r2SCAN run on RbCuF₆ in R3̄, #148 finished: mean atomic volume = 14.6 Å³/atom
r2SCAN+rVV10 run on Sr₃HfBi₅ in P6₃/mcm, #193 finished: density = 8.68 g/cc, signed distance to the hull of all other phases (positive above) = 44 meV per atom, cohesive energy (E_coh) = 3.53 eV per atom, density of states at the Fermi level = 0.53 per eV per atom
r2SCAN+rVV10 run on AgPbBr3 in R3c finished: maximum electromechanical coupling coefficient k_t² = 4.0 %, largest d33 over all crystal orientations = 26.2 pC/N, highest longitudinal piezoelectric stress constant = 0.52 C m⁻², largest transverse piezoelectric stress coefficient e31,f of a film clamped in plane = 0.40 C m⁻², g33,max = 158.5 mV m/N, maximum piezoelectric energy-harvesting FOM (e31,f)²/(ε_0ε_r) = 1.1 GPa
r2SCAN run on Cu2MgS2 in P-3m1 finished: magnetization M = 0.00 μB/atom
PBEsol run on Th₃PbSb₂ in P3̄m1, #164 finished: calculated energy gap = 0.00 eV
r2SCAN run on Ca₂(O₂)F₂ in P3̄m1, #164, gap: HSE06, wavelength: 589, thickness: 500 finished: calculated Kane energy parameter of the lowest vertical band-to-band transition = 0.37 eV
r2SCAN+rVV10 with independent particles and HSE06's gap, where absorption reaches 1 per μm run on Rb2CuAlSb2 in Pmmn (remark: by direct transitions alone, 0.12 eV above the indirect gap) finished: optical absorption edge taken at α = 1 μm⁻¹ = 0.73 eV
HSE06 run on chalcopyrite ZnSnP₂ in I4̄2d, #122 finished: calculated smallest direct gap = 1.68 eV, calculated electronic band gap Eg with SOC included = 1.65 eV; vs measured: band gap = 1.45 eV (chalcopyrite), band gap = 1.6 eV (chalcopyrite, direct, approximate value)